Calculated properties

When Sm3NbO7 (space group Amm2) is calculated with r2SCAN, the hydrostatic piezoelectric strain constant is 10.3 pC/N, the lowest principal piezoelectric d coefficient (E ∥ polar axis) is -6.6 pC/N, the largest shear piezoelectric strain constant is 19.5 pC/N and the maximum thickness-shear mode (TSM) coupling k² is 9.4 %.

When Rb6ZnTe4 (space group P63mc) is calculated with r²SCAN+rVV10, the hydrostatic piezoelectric strain constant is 14.7 pC/N, the lowest principal piezoelectric d coefficient (E ∥ polar axis) is -19.2 pC/N, the largest shear piezoelectric strain constant is 55.7 pC/N and the maximum thickness-shear mode (TSM) coupling k² is 15.3 %.

When zinc-blende LiF is calculated with r2SCAN, the hydrostatic piezoelectric strain constant is 0.0 pC/N, the largest shear piezoelectric strain constant is 13.9 pC/N and the maximum thickness-shear mode (TSM) coupling k² is 16.2 %.

When CsLi4Cl5 (space group Pmc21) is calculated with r2SCAN, the hydrostatic piezoelectric strain constant is 5.5 pC/N, the lowest principal piezoelectric d coefficient (E ∥ polar axis) is -16.9 pC/N, the largest shear piezoelectric strain constant is 39.7 pC/N and the maximum thickness-shear mode (TSM) coupling k² is 18.5 %.

We ran r2SCAN on Na2CdSiO4 (space group Pmn21) and found that its hydrostatic piezoelectric strain constant is 0.7 pC/N, its lowest principal piezoelectric d coefficient (E ∥ polar axis) is -7.9 pC/N, its largest shear piezoelectric strain constant is 17.9 pC/N and its maximum thickness-shear mode (TSM) coupling k² is 16.9 %.

When aluminogermanate sodalite Na4Al3Ge3O12Cl is calculated with r2SCAN, the hydrostatic piezoelectric strain constant is 0.0 pC/N, the largest shear piezoelectric strain constant is 6.7 pC/N and the maximum thickness-shear mode (TSM) coupling k² is 3.0 %.

We ran r2SCAN on NaDyTi2O6 (space group R3) and found that its hydrostatic piezoelectric strain constant is 22.7 pC/N, its lowest principal piezoelectric d coefficient (E ∥ polar axis) is -0.2 pC/N, its largest shear piezoelectric strain constant is 89.3 pC/N and its maximum thickness-shear mode (TSM) coupling k² is 46.1 %.

When SrZnF4 (space group Cmc21) is calculated with r2SCAN, the hydrostatic piezoelectric strain constant is 2.3 pC/N, the lowest principal piezoelectric d coefficient (E ∥ polar axis) is -3.7 pC/N, the largest shear piezoelectric strain constant is 37.8 pC/N and the maximum thickness-shear mode (TSM) coupling k² is 17.8 %.

We ran r2SCAN on NaTaO3 (space group R3c) and found that its hydrostatic piezoelectric strain constant is 13.6 pC/N, its lowest principal piezoelectric d coefficient (E ∥ polar axis) is -5.7 pC/N, its largest shear piezoelectric strain constant is 46.1 pC/N and its maximum thickness-shear mode (TSM) coupling k² is 15.8 %.

We ran r2SCAN on K2CdSnS4 (space group Pc) and found that its hydrostatic piezoelectric strain constant is 14.3 pC/N, its largest shear piezoelectric strain constant is 37.5 pC/N and its maximum thickness-shear mode (TSM) coupling k² is 9.8 %.

We ran r²SCAN+rVV10 on Li2ZnI4 (space group Pmn21) and found that its hydrostatic piezoelectric strain constant is 1.9 pC/N, its lowest principal piezoelectric d coefficient (E ∥ polar axis) is -7.5 pC/N, its largest shear piezoelectric strain constant is 14.4 pC/N and its maximum thickness-shear mode (TSM) coupling k² is 3.1 %.

When Li2MgBr4 (space group Pmn21) is calculated with r2SCAN, the hydrostatic piezoelectric strain constant is 0.9 pC/N, the lowest principal piezoelectric d coefficient (E ∥ polar axis) is -10.3 pC/N, the largest shear piezoelectric strain constant is 23.8 pC/N and the maximum thickness-shear mode (TSM) coupling k² is 8.5 %.

When Na2O2 (space group P-62m) is calculated with r2SCAN, the hydrostatic piezoelectric strain constant is 0.0 pC/N, the largest shear piezoelectric strain constant is 4.7 pC/N and the maximum thickness-shear mode (TSM) coupling k² is 1.9 %.

We ran r2SCAN on La3AgSnS7 (space group P63) and found that its hydrostatic piezoelectric strain constant is 3.7 pC/N, its lowest principal piezoelectric d coefficient (E ∥ polar axis) is -13.2 pC/N, its largest shear piezoelectric strain constant is 34.2 pC/N and its maximum thickness-shear mode (TSM) coupling k² is 10.8 %.

We ran r2SCAN on Bi2ScInO6 (space group R3) and found that its hydrostatic piezoelectric strain constant is 33.4 pC/N, its lowest principal piezoelectric d coefficient (E ∥ polar axis) is 9.1 pC/N, its largest shear piezoelectric strain constant is 167.1 pC/N and its maximum thickness-shear mode (TSM) coupling k² is 53.0 %.

We ran r2SCAN on B2O3 (space group Fdd2) and found that its hydrostatic piezoelectric strain constant is 4.0 pC/N, its lowest principal piezoelectric d coefficient (E ∥ polar axis) is -2.2 pC/N and its largest shear piezoelectric strain constant is 5.7 pC/N.

When K4Nb3SbO12 (space group R3m) is calculated with r2SCAN, the hydrostatic piezoelectric strain constant is 13.7 pC/N, the lowest principal piezoelectric d coefficient (E ∥ polar axis) is 3.8 pC/N, the largest shear piezoelectric strain constant is 37.2 pC/N and the maximum thickness-shear mode (TSM) coupling k² is 28.2 %.

We ran r2SCAN on Li3VS4 (space group I-42m) and found that its hydrostatic piezoelectric strain constant is 0.0 pC/N, its largest shear piezoelectric strain constant is 27.3 pC/N and its maximum thickness-shear mode (TSM) coupling k² is 6.1 %.

We ran r²SCAN+rVV10 on BaMgS2 (space group Cmc21) and found that its hydrostatic piezoelectric strain constant is 1.3 pC/N, its lowest principal piezoelectric d coefficient (E ∥ polar axis) is -11.0 pC/N, its largest shear piezoelectric strain constant is 22.2 pC/N and its maximum thickness-shear mode (TSM) coupling k² is 8.6 %.

We ran r2SCAN on Rb4Ta3SbO12 (space group Pm) and found that its hydrostatic piezoelectric strain constant is 23.0 pC/N, its largest shear piezoelectric strain constant is 88.2 pC/N and its maximum thickness-shear mode (TSM) coupling k² is 49.0 %.

We ran r2SCAN on Na3Sm2(BO3)3 (space group Ama2) and found that its hydrostatic piezoelectric strain constant is 2.0 pC/N, its lowest principal piezoelectric d coefficient (E ∥ polar axis) is -2.0 pC/N, its largest shear piezoelectric strain constant is 32.6 pC/N and its maximum thickness-shear mode (TSM) coupling k² is 17.4 %.

We ran r2SCAN on BaW2TeO9 (space group P21) and found that its hydrostatic piezoelectric strain constant is 5.8 pC/N, its lowest principal piezoelectric d coefficient (E ∥ polar axis) is -3.3 pC/N, its largest shear piezoelectric strain constant is 18.6 pC/N and its maximum thickness-shear mode (TSM) coupling k² is 5.2 %.

When Sr2AlHO3 (space group I4mm) is calculated with r2SCAN, the hydrostatic piezoelectric strain constant is 7.6 pC/N, the lowest principal piezoelectric d coefficient (E ∥ polar axis) is -2.9 pC/N, the largest shear piezoelectric strain constant is 12.0 pC/N and the maximum thickness-shear mode (TSM) coupling k² is 8.2 %.

When RbHClF (space group Ima2) is calculated with r2SCAN, the hydrostatic piezoelectric strain constant is 13.1 pC/N, the lowest principal piezoelectric d coefficient (E ∥ polar axis) is -18.8 pC/N, the largest shear piezoelectric strain constant is 38.2 pC/N and the maximum thickness-shear mode (TSM) coupling k² is 10.9 %.

When KHoTi2O6 (space group Pmc21) is calculated with r2SCAN, the hydrostatic piezoelectric strain constant is 18.7 pC/N, the lowest principal piezoelectric d coefficient (E ∥ polar axis) is -4.7 pC/N, the largest shear piezoelectric strain constant is 70.7 pC/N and the maximum thickness-shear mode (TSM) coupling k² is 36.8 %.

When Rb3Ta3O6(BO3)2 (space group P-62m) is calculated with r2SCAN, the hydrostatic piezoelectric strain constant is 0.0 pC/N, the largest shear piezoelectric strain constant is 4.0 pC/N and the maximum thickness-shear mode (TSM) coupling k² is 1.0 %.

We ran r²SCAN+rVV10 on zinc-blende MgSe (space group F-43m) and found that its hydrostatic piezoelectric strain constant is 0.0 pC/N, its largest shear piezoelectric strain constant is 9.5 pC/N and its maximum thickness-shear mode (TSM) coupling k² is 3.8 %.

We ran r2SCAN on NaLiTa2O4 (space group R3m) and found that its hydrostatic piezoelectric strain constant is 0.5 pC/N, its lowest principal piezoelectric d coefficient (E ∥ polar axis) is -0.3 pC/N, its largest shear piezoelectric strain constant is 20.1 pC/N and its maximum thickness-shear mode (TSM) coupling k² is 9.8 %.

When Mg2SeS (space group P-4m2) is calculated with r2SCAN, the hydrostatic piezoelectric strain constant is 0.0 pC/N, the largest shear piezoelectric strain constant is 9.1 pC/N and the maximum thickness-shear mode (TSM) coupling k² is 4.0 %.

When LiH2PO4 (space group Pna21) is calculated with r2SCAN, the hydrostatic piezoelectric strain constant is 5.0 pC/N, the lowest principal piezoelectric d coefficient (E ∥ polar axis) is 0.5 pC/N, the largest shear piezoelectric strain constant is 7.6 pC/N and the maximum thickness-shear mode (TSM) coupling k² is 3.3 %.

When NaTmTi2O6 (space group Pmn21) is calculated with r²SCAN+rVV10, the hydrostatic piezoelectric strain constant is 10.0 pC/N, the lowest principal piezoelectric d coefficient (E ∥ polar axis) is -1.7 pC/N, the largest shear piezoelectric strain constant is 85.5 pC/N and the maximum thickness-shear mode (TSM) coupling k² is 37.3 %.

We ran r2SCAN on Ca2SbO3(OH)3 (space group Pmn21) and found that its hydrostatic piezoelectric strain constant is 9.0 pC/N, its lowest principal piezoelectric d coefficient (E ∥ polar axis) is -0.1 pC/N, its largest shear piezoelectric strain constant is 5.5 pC/N and its maximum thickness-shear mode (TSM) coupling k² is 1.9 %.